formula	space group	functional	result
hexagonal NbNi$_6$Cu	P$\bar{6}$m2	r²SCAN	imaginary part of the dielectric constant due to interband transitions at 3 eV 21; imaginary part of the dielectric constant due to interband transitions at 5 eV 9.3
TiCoPtIn	F-43m	r²SCAN	imaginary part of the dielectric constant due to interband transitions at 0.5 eV 0.13; imaginary part of the dielectric constant due to interband transitions at 0.75 eV 1.1; imaginary part of the dielectric constant due to interband transitions at 1 eV 22; imaginary part of the dielectric constant due to interband transitions at 1.25 eV 27; imaginary part of the dielectric constant due to interband transitions at 1.5 eV 17; imaginary part of the dielectric constant due to interband transitions at 2 eV 26
rhombohedral Mg$_2$PtZn$_3$	R$\bar{3}$m	r²SCAN	imaginary part of the dielectric constant due to interband transitions at 3 eV 11; imaginary part of the dielectric constant due to interband transitions at 5 eV 5.6
monoclinic Rh$_4$InSb$_3$	Pm	r²SCAN	imaginary part of the dielectric constant due to interband transitions at 0.5 eV 12; imaginary part of the dielectric constant due to interband transitions at 0.75 eV 18; imaginary part of the dielectric constant due to interband transitions at 1 eV 27; imaginary part of the dielectric constant due to interband transitions at 1.25 eV 31; imaginary part of the dielectric constant due to interband transitions at 1.5 eV 24; imaginary part of the dielectric constant due to interband transitions at 2 eV 20
tetragonal Ca$_2$ScGaO	P4/mmm	r²SCAN	imaginary part of the dielectric constant due to interband transitions at 3 eV 9.1; imaginary part of the dielectric constant due to interband transitions at 5 eV 5.1
rhombohedral BiSn$_2$S$_4$	R$\bar{3}$m	r²SCAN+rVV10	imaginary part of the dielectric constant due to interband transitions at 3 eV 17; imaginary part of the dielectric constant due to interband transitions at 5 eV 7.4
orthorhombic TiMo$_3$	Immm	r²SCAN	imaginary part of the dielectric constant due to interband transitions at 0.5 eV 79; imaginary part of the dielectric constant due to interband transitions at 0.75 eV 59; imaginary part of the dielectric constant due to interband transitions at 1 eV 56; imaginary part of the dielectric constant due to interband transitions at 1.25 eV 48; imaginary part of the dielectric constant due to interband transitions at 1.5 eV 40; imaginary part of the dielectric constant due to interband transitions at 2 eV 31
La2Cu5Au5	Pmmm	r²SCAN	imaginary part of the dielectric constant due to interband transitions at 0.5 eV 76; imaginary part of the dielectric constant due to interband transitions at 0.75 eV 52; imaginary part of the dielectric constant due to interband transitions at 1 eV 30; imaginary part of the dielectric constant due to interband transitions at 1.25 eV 16; imaginary part of the dielectric constant due to interband transitions at 1.5 eV 11; imaginary part of the dielectric constant due to interband transitions at 2 eV 8.9
monoclinic WPd$_4$Pt	P2/m	r²SCAN	imaginary part of the dielectric constant due to interband transitions at 0.5 eV 117; imaginary part of the dielectric constant due to interband transitions at 0.75 eV 82; imaginary part of the dielectric constant due to interband transitions at 1 eV 59; imaginary part of the dielectric constant due to interband transitions at 1.25 eV 48; imaginary part of the dielectric constant due to interband transitions at 1.5 eV 39; imaginary part of the dielectric constant due to interband transitions at 2 eV 32
TaRh6In5	Cmmm	r²SCAN	imaginary part of the dielectric constant due to interband transitions at 0.5 eV 28; imaginary part of the dielectric constant due to interband transitions at 0.75 eV 17; imaginary part of the dielectric constant due to interband transitions at 1 eV 23; imaginary part of the dielectric constant due to interband transitions at 1.25 eV 29; imaginary part of the dielectric constant due to interband transitions at 1.5 eV 22; imaginary part of the dielectric constant due to interband transitions at 2 eV 20
rhombohedral Ni$_3$In$_2$Se$_2$	R$\bar{3}$m	r²SCAN	imaginary part of the dielectric constant due to interband transitions at 3 eV 13; imaginary part of the dielectric constant due to interband transitions at 5 eV 7.5
tetragonal Sc$_2$Pd$_9$Sn	P4/mmm	r²SCAN	imaginary part of the dielectric constant due to interband transitions at 0.5 eV 53; imaginary part of the dielectric constant due to interband transitions at 0.75 eV 31; imaginary part of the dielectric constant due to interband transitions at 1 eV 22; imaginary part of the dielectric constant due to interband transitions at 1.25 eV 25; imaginary part of the dielectric constant due to interband transitions at 1.5 eV 27; imaginary part of the dielectric constant due to interband transitions at 2 eV 27